Sr$_{2}$Pd$_{2}$Al [Fdd2] was studied in r²SCAN, where its ρ$_{calc}$ equals 5.59 g/cc, its formation energy ΔE$_{cp}$ relative to the most competing phases equals -23 meV per atom, its cohesive energy E$_{c}$ equals 3.76 eV atom⁻¹ and its DOS(E$_{F}$) equals 0.54 per eV per atom. Ni$_{15}$O$_{16}$ [R$\bar{3}$m] was studied in r²SCAN, where its ρ$_{calc}$ equals 6.65 g/cc, its formation energy ΔE$_{cp}$ relative to the most competing phases equals 30 meV per atom, its cohesive energy E$_{c}$ equals 4.85 eV atom⁻¹ and its DOS(E$_{F}$) equals 0.26 per eV per atom. KAs$_{3}$O$_{6}$ [Pa$\bar{3}$] (without spin polarization) was studied in r²SCAN, where its ρ$_{calc}$ equals 4.46 g/cc and its cohesive energy E$_{c}$ equals 3.97 eV atom⁻¹. La2ThScNi2 [Pmm2] was studied in r²SCAN, where its ρ$_{calc}$ equals 6.99 g/cc, its formation energy ΔE$_{cp}$ relative to the most competing phases equals 158 meV per atom, its cohesive energy E$_{c}$ equals 4.65 eV atom⁻¹ and its DOS(E$_{F}$) equals 0.92 per eV per atom. Within r2SCAN+rVV10, YAl$_{3}$Te$_{6}$ [P2/m] is found to have a ρ$_{calc}$ of 4.69 g/cc, a formation energy ΔE$_{cp}$ relative to the most competing phases of 90 meV per atom and a cohesive energy E$_{c}$ of 3.79 eV atom⁻¹. TlLaSe2 [P63/mmc] was studied in r²SCAN, where its ρ$_{calc}$ equals 6.41 g/cc, its formation energy ΔE$_{cp}$ relative to the most competing phases equals 7 meV per atom and its cohesive energy E$_{c}$ equals 4.43 eV atom⁻¹. Within r²SCAN, LiYH$_{4}$ [P2$_{1}$/m] is found to have a ρ$_{calc}$ of 3.07 g/cc, a formation energy ΔE$_{cp}$ relative to the most competing phases of 42 meV per atom and a cohesive energy E$_{c}$ of 3.10 eV atom⁻¹. Within r²SCAN, Hf$_{5}$Sn$_{2}$C$_{4}$ [P$\bar{3}$m1] is found to have a ρ$_{calc}$ of 10.90 g/cc, a cohesive energy E$_{c}$ of 7.07 eV atom⁻¹ and a DOS(E$_{F}$) of 0.42 per eV per atom. Re4Os11Cu [Amm2] (no spin) was studied in r²SCAN, where its ρ$_{calc}$ equals 21.44 g/cc, its cohesive energy E$_{c}$ equals 7.71 eV atom⁻¹ and its DOS(E$_{F}$) equals 0.553 per eV per atom. Within r²SCAN, HgW$_{2}$SeS$_{3}$ [P2/m] is found to have a ρ$_{calc}$ of 8.43 g/cc, a formation energy ΔE$_{cp}$ relative to the most competing phases of 15 meV per atom and a cohesive energy E$_{c}$ of 4.67 eV atom⁻¹. CuMnTeO$_{6}$ [P4$_{2}$nm] was studied in r2SCAN+U, where its ρ$_{calc}$ equals 6.07 g/cc, its formation energy ΔE$_{cp}$ relative to the most competing phases equals -9 meV per atom and its DOS(E$_{F}$) equals 0.16 per eV per atom. Within r²SCAN, Os$_{2}$MnSi [Fm$\bar{3}$m] is found to have a ρ$_{calc}$ of 14.90 g/cc, a formation energy ΔE$_{cp}$ relative to the most competing phases of -79 meV per atom, a cohesive energy E$_{c}$ of 6.36 eV atom⁻¹ and a DOS(E$_{F}$) of 0.45 per eV per atom. Within rev-vdW-DF2, Cs$_{3}$Li$_{2}$CuSeS$_{2}$ [P2$_{1}$/m] is found to have a ρ$_{calc}$ of 4.05 g/cc and a formation energy ΔE$_{cp}$ relative to the most competing phases of 33 meV per atom. Within r2SCAN+D4, BiGeSe$_{2}$I [C2/m] is found to have a ρ$_{calc}$ of 6.45 g/cc and a formation energy ΔE$_{cp}$ relative to the most competing phases of 59 meV per atom. TaW$_{3}$B$_{4}$ [Imm2] was studied in r²SCAN, where its ρ$_{calc}$ equals 15.29 g/cc, its formation energy ΔE$_{cp}$ relative to the most competing phases equals 1 meV per atom, its cohesive energy E$_{c}$ equals 7.57 eV atom⁻¹ and its DOS(E$_{F}$) equals 0.30 per eV per atom. Within vdW-DF3-opt2, Al$_{2}$Ti$_{2}$S$_{7}$ [P$\bar{3}$m1] is found to have a ρ$_{calc}$ of 2.95 g/cc, a formation energy ΔE$_{cp}$ relative to the most competing phases of 34 meV per atom and a DOS(E$_{F}$) of 0.12 per eV per atom. Rh$_{5}$Pd$_{2}$ [R$\bar{3}$m] was studied in PBEsol, where its ρ$_{calc}$ equals 12.51 g/cc, its formation energy ΔE$_{cp}$ relative to the most competing phases equals 19 meV per atom and its DOS(E$_{F}$) equals 1.55 per eV per atom. Ti$_{3}$Ni$_{2}$Si [Fd$\bar{3}$m] was studied in PBEsol, where its ρ$_{calc}$ equals 5.95 g/cc, its formation energy ΔE$_{cp}$ relative to the most competing phases equals 9 meV per atom and its DOS(E$_{F}$) equals 1.36 per eV per atom. Within LDA, Tc$_{4}$GeAs$_{6}$Te [Pm] is found to have a ρ$_{calc}$ of 8.29 g/cc, a formation energy ΔE$_{cp}$ relative to the most competing phases of 133 meV per atom and a DOS(E$_{F}$) of 0.71 per eV per atom. Within r²SCAN, Hf$_{2}$TiO$_{6}$ [P2$_{1}$/c] is found to have a ρ$_{calc}$ of 8.30 g/cc, a formation energy ΔE$_{cp}$ relative to the most competing phases of 30 meV per atom and a cohesive energy E$_{c}$ of 7.44 eV atom⁻¹. ZnVO$_{3}$F [C2/m] was studied in r2SCAN+rVV10, where its ρ$_{calc}$ equals 4.46 g/cc, its formation energy ΔE$_{cp}$ relative to the most competing phases equals 35 meV per atom and its cohesive energy E$_{c}$ equals 5.08 eV atom⁻¹. Zn$_{4}$GaSbSe$_{8}$ [P$\bar{4}$] was studied in r2SCAN+rVV10, where its ρ$_{calc}$ equals 5.33 g/cc, its formation energy ΔE$_{cp}$ relative to the most competing phases equals 78 meV per atom and its cohesive energy E$_{c}$ equals 3.02 eV atom⁻¹. tristrontium silicate [P4/ncc] was studied in r²SCAN, where its ρ$_{calc}$ equals 4.72 g/cc, its formation energy ΔE$_{cp}$ relative to the most competing phases equals 6 meV per atom and its cohesive energy E$_{c}$ equals 5.91 eV atom⁻¹. Within PBEsol, Y$_{3}$BiTi$_{4}$O$_{14}$ [C2/c] is found to have a ρ$_{calc}$ of 5.73 g/cc and a formation energy ΔE$_{cp}$ relative to the most competing phases of 24 meV per atom.